Simulation summary

At the r2SCAN level, a freestanding [001]-oriented nanowire, 0.47 nm in diameter, of RhSi (space group #62) (8 atoms per repeat, as Rh4Si4) (remark: partly reconstructed from the ideal cut) shows a mean change in bond length on relaxing from the ideal cut of -5.4 % and a largest distance between nuclei across the wire of 3.4 Å.